Simulation summary

Compound; System; Theory; Remark; s-projected atomic spin population (PAW sphere) [electrons]; Spin-up minus spin-down p occupancy of the atom's PAW sphere [electrons]
low-density a-InGaZnO4 (ρ = 4.75 g/cm³); "O atom (neighbours Zn at 1.88 Å (which has 3 O), Zn at 1.94 Å (4 O), In at 2.12 Å (4 O); 2.99 Å from the defect) at an O vacancy (charge +1; the missing O was bonded to 3 In; nearest metals In at 2.2 Å, In at 2.3 Å, In at 3.0 Å, Zn at 3.2 Å and In at 3.7 Å)"; LAK on r2SCAN geometries; "a learned potential made the glass; this form is never the stable one in HSE06"; 0.008; 0.040